First-principles data

B on Al's site next to Y on Al's site in wurtzite AlN (P63mc) (charge -1, spin 1/2, about Cs symmetry, nucleus: Al with 4 N at 1.85 to 1.90 Å, 4.6 Å from the atom with the most spin) was studied in DD-PBE0 on HSE06 geometries (remark: rough, as it's sensitive to the k-mesh; the isotropic part lacks core polarization), where its isotropic ²⁷Al hyperfine coupling a equals 12.3 MHz and its axial ²⁷Al hyperfine coupling b (A∥ = a + 2b) equals 0.84 MHz.